Simulation summary

compound  system  functional  remark  surface stress component parallel to the 7.16 Å lattice vector (positive = tensile) [N/m]  surface stress perpendicular to the 7.16 Å cell edge (tensile positive) [N/m]  magnitude of the surface shear stress along the 7.16 Å cell edge [N/m]
slab model of the tetragonal Hf$_{0.5}$Zr$_{0.5}$O$_2$ (101) surface (P42/nmc, free-standing, 10 cation layers)  hkl relative to a 3.6 Å × 3.6 Å × 5.2 Å cell, alternating Hf and Zr cation planes, unpassivated  r²SCAN+rVV10  not checked against measurements  5.76  4.93  0.01